DFT results

DFT (LDA) gives a sheet of W3SeS5 (remark: doubtful: it includes the strain energy of another functional's geometry) an energy of formation of -0.93 eV/atom.
SevenNet-l3i5 (machine-learned potential) predicts that a sheet of VS2 (P-3m1) (1 layer thick) (remark: doubtful: it includes the strain energy of another functional's geometry) has an energy of formation of -0.85 eV/atom.